First-principles data

When the In_Ga-Ca_Ga associate in β-Ga2O3 (space group C2/m, monoclinic) (charge 0, spin 1/2, on the Ga site with 6 O at a mean 2.00 Å and the Ga site with 6 O at a mean 2.00 Å, about C1 symmetry, nucleus: Ga with 6 O at 1.93 to 2.06 Å, 2.06 Å from the atom with the most spin) is calculated with DD-PBE0 on HSE06 geometries (remark: the isotropic part lacks core polarization), the A_iso(⁶⁹Ga) is -44.1 MHz and the dipolar hyperfine coupling T(⁶⁹Ga) (A∥ = A_iso + 2T) is -0.50 MHz.
When the Sc_Ga-As_N associate in hexagonal GaN (charge +2, spin 1, about Cs symmetry, nucleus: Ga with 4 N at 1.95 to 1.96 Å, 3.51 Å from the atom with the most spin) is calculated with PBEsol on HSE06 geometries (remark: the isotropic part lacks core polarization), the A_iso(⁶⁹Ga) is -10.1 MHz and the dipolar hyperfine coupling T(⁶⁹Ga) (A∥ = A_iso + 2T) is -0.54 MHz.